Compound & Space group & measured & Theory & Shear modulus [GPa] & Young's modulus [GPa] \\
\hline
Zr2TiO6 & Fddd & - & DFT (r2SCAN) & 46 & 127 \\
TcRu3 & P-6m2 & - & DFT (r2SCAN) & 201 & 504 \\
rhombohedral NaY$_{3}$FeOs$_{3}$O$_{14}$ & R-3m & - & r2SCAN+U & 97 & 247 \\
tetragonal MnCo$_{2}$Ga$_{4}$ & P4/mmm & - & DFT (r2SCAN) & 66 & 165 \\
3R-MoS2 & R3m & MoS2 (phase not stated): Young's modulus 270 GPa (single and few-layer) & r2SCAN+D4 & 38 & 92 \\
hexagonal WMo$_{4}$TcC$_{6}$ & P-62m & - & DFT (r2SCAN) & 272 & 657 \\
Zr3MnCo2O & Fd-3m & - & DFT (r2SCAN) & 88 & 224 \\
cubic zirconium oxide & - & Young's modulus 210 GPa (cubic); ZrO2 (baddeleyite, P21/c): shear modulus 97 GPa & DFT (r2SCAN) & 116 & 302 \\